DFT results

According to B3LYP-D4/C-PCM, transition state 3 in the aqueous-phase Al–Sb scission of the AlSb model cluster Al(OH)₂(H₂O)-SbH₂ by HBr (3 further explicit waters, etchant at 1 mol/L, its parts already together, a path on which the metal first binds the new group; at this point: H transfer) has an internuclear distance of the scissile Al–Sb bond to the leaving group of 4.386 Å and a modulus of the imaginary frequency ωi of 1225 cm^-1. According to B3LYP-D4/C-PCM, transition state 3 in the aqueous-phase Al–Sb scission of the AlSb model cluster Al(OH)₂(H₂O)-SbH₂ by HF (3 further explicit waters, etchant at 1 mol/L, a path on which the metal first binds the new group; at this point: H transfer) has an internuclear distance of the scissile Al–Sb bond to the leaving group of 4.182 Å and a modulus of the imaginary frequency ωi of 1274 cm^-1.